Computed values

[r2SCAN meta-GGA] Nb3S4 [P63/m]: volume = 19.5 Å3/atom
[r2SCAN+rVV10] PbSnTe2 [P4/mmm]: volume = 33.0 Å3/atom